Simulation summary

Calculations on a neutral S vacancy (site 1 of 4) in CdZn3S4 in R3m (32-atom cell) with r²SCAN yield a mean outward NN displacement Δr around the defect of -0.188 Å and a maximum displacement of a host atom from its unrelaxed position of 0.652 Å.

Calculations on the (001) surface of Fe-Al compound Fe₂Al₃ in I4/mmm, No. 139 (film thickness 21.4 Å) with WC (remark: doubtful: it includes the strain energy of another functional's geometry) yield an E_surf of 1.21 J/m^2.